Calculated properties

## tetragonal Al4InGa3N8 (P-4, #81)
SCAN results
remark: doubtful: it includes the strain energy of another functional's geometry
In5Ga3N8–Al5Ga3N8 mixing energy (P-4 endmembers as reference): 16.48 meV per atom